Calculated properties

Within GW (G0W0@LDA), SnSi3 [P-4m2] is found to have a calculated energy band gap of 0.71 eV. Within PBEsol, ZrHf2TiSe8 [C222] is found to have a calculated energy band gap of 0.00 eV. CaMgF4 [Cmmm] ([100] axis strained by +3.6%, remaining dimensions unchanged) was studied in GW (G0W0@PBE), where its calculated energy band gap equals 10.35 eV. Within PBE, a sheet of Sn3WS4Se4 (on the lattice of Mo3WS4Se4) is found to have a calculated energy band gap of 0.00 eV. Within MS2, GaSiGe2 [P1] (P1-ordered, unlike-pair fraction 62%) is found to have a calculated energy band gap of 0.00 eV. Within HSE03, YAl2InN4 [I-4m2] is found to have a calculated energy band gap of 2.10 eV. ZrSi4C5 [I-4] was studied in HSE06@PBE, where its calculated energy band gap equals 2.56 eV. Hf5Al2C3 [R-3m] was studied in SCAN, where its calculated energy band gap equals 0.00 eV.